Crystal, Space group, Method, Formation enthalpy [eV/atom]
orthorhombic KGe₃As₃, No. 62, HSEsol, -0.2